Simulation summary

Q: What does harmonic transition-state theory on rev-vdW-DF2 give for the reaction Al(CH3)3Cl* → Al(CH3)3* + Cl* on Ru(0001) (remark: this method missed its lab check on barriers; only an estimate, as no saddle converged)?
A: The log10(k_rev/s⁻¹) at 300 °C, per site at unit coverages is 12.5.

Q: What does harmonic transition-state theory on RPBE//rev-vdW-DF2 give for the reaction Cu(hfac)2* + H* → Cu(hfac)* + Hhfac* on Al/Cu-terminated θ-CuAl2(101) (Hhfac: hexafluoroacetylacetone (enol), hfac: hexafluoroacetylacetonate) (remark: the barrier may be far too high, as the path may not begin at the reactant's lowest pose; only an estimate, as no saddle converged)?
A: The log10(k_rev/s⁻¹) at 300 °C, per site at unit coverages is 2.1.

Task: estimate the harmonic transition-state theory on rev-vdW-DF2 result for the reaction CH3CH2I* → CH2CH2I* + H* on Mo(110) precovered with 5.3 I per nm² (1.12 nm² cell) (remark: this method missed its lab check on clean surfaces' barriers; the layer rearranges into a higher form than its reference, and a lower one may exist; the barrier may be too high, as the path starts above the reactants' lowest state; the saddle is mainly another motion than the bond's breaking; further bonds break past the saddle).
Answer: log10(k_rev/s⁻¹) at 300 °C, per site at unit coverages 12.3

Task: estimate the harmonic transition-state theory on RPBE//rev-vdW-DF2 result for the reaction SiH3CH3* → SiH2CH3* + H* on Si-terminated C54-TiSi2(111) precovered with 1.7 C6H6 per nm² (1.82 nm² cell).
Answer: log10(k_rev/s⁻¹) at 300 °C, per site at unit coverages 7.8